DFT results

rVV10 gives Re2 S1 Se7 W2 in P1 a density of electronic states g(E) within roughly 0.4 eV on either side of the Fermi level of 0.401 states/eV per atom.
DFT (PBEsol) gives W2CoPt5 in Amm2 a density of electronic states g(E) within roughly 0.4 eV on either side of the Fermi level of 0.790 states/eV per atom and an energy relative to the composition-weighted average of WCo₃ and WPt₃ in their P63/mmc forms of 19.43 meV atom⁻¹.
N12 gives the Ti-W-Al compound TiW₂Al₅ in P4/mmm a density of electronic states g(E) within roughly 0.4 eV on either side of the Fermi level of 0.636 states/eV per atom.
r2SCAN-L predicts that a Nᵢ⁰ center in Hf-Pt compound HfPt₇ in C2/m (32-site supercell) has a density of electronic states g(E) within roughly 0.4 eV on either side of the Fermi level of 0.857 states/eV per atom.
r2SCAN+SOC predicts that a V_Ca⁰ center (site 2 of 3) in Sr-Ca-Mg compound SrCa₆Mg₂ in P4/mmm (36-site supercell) has a density of electronic states g(E) within roughly 0.4 eV on either side of the Fermi level of 1.038 states/eV per atom.
HSE06 hybrid DFT predicts that Ca2Rh3Pt in R-3m has a density of electronic states g(E) within roughly 0.4 eV on either side of the Fermi level of 0.505 states/eV per atom.
optB86b-vdW predicts that MoWPt4 in C2/m has a density of electronic states g(E) within roughly 0.4 eV on either side of the Fermi level of 0.563 states/eV per atom.
DFT (PBEsol) gives the Sr-Ca-Bi compound SrCaBi₆ in P4/mmm (remark: doubtful) a density of electronic states g(E) within roughly 0.4 eV on either side of the Fermi level of 0.526 states/eV per atom.
HSE06 hybrid DFT predicts that the Ti-Pt-Au compound TiPtAu₇ in Imm2 has a density of electronic states g(E) within roughly 0.4 eV on either side of the Fermi level of 0.440 states/eV per atom and an energy relative to the composition-weighted average of TiPt₈ and TiAu₈ in their I4/mmm forms of 7.459 meV atom⁻¹.
r2SCAN+rVV10 gives Mo2 S3 Te5 V2 in P3m1 a density of electronic states g(E) within roughly 0.4 eV on either side of the Fermi level of 0.228 states/eV per atom, a spin polarization near the Fermi level of 2.84 % and a largest local spin magnetic moment μ_spin of 1.110 μB.
DFT (PBEsol) predicts that a Co_Fe center (site 1 of 2) in alpha-ferrous molybdate (1/4 substitution) has a density of electronic states g(E) within roughly 0.4 eV on either side of the Fermi level of 0.367 states/eV per atom, a spin polarization near the Fermi level of -97.58 %, a total magnetization of the cell of 15 μB and a largest local spin magnetic moment μ_spin of 3.458 μB.
HSE06 hybrid DFT gives the Ru-Ir-Cu-Al compound RuIr₂Cu₂Al₄ in C2 a density of electronic states g(E) within roughly 0.4 eV on either side of the Fermi level of 0.516 states/eV per atom.
DFT (PBEsol) predicts that an Au_Pt center in fluorite-type PtSn₂ in Fm-3m (1/8 substitution) has a density of electronic states g(E) within roughly 0.4 eV on either side of the Fermi level of 0.391 states/eV per atom.
SOGGA11 gives In substituting for W (next to 2 S and 4 Se) in Ta2W2SSe7 in Pm (1 in 8) a density of electronic states g(E) within roughly 0.4 eV on either side of the Fermi level of 0.401 states/eV per atom.
DFT (PBEsol) gives the Mg-Y-Ir-Au compound Mg₃Y₃Ir₂Au in P-62m a density of electronic states g(E) within roughly 0.4 eV on either side of the Fermi level of 0.620 states/eV per atom.
HSE06 hybrid DFT predicts that niobium molybdenum silicide (Nb₂Mo₃Si₁₀) in Fmmm has a density of electronic states g(E) within roughly 0.4 eV on either side of the Fermi level of 0.196 states/eV per atom.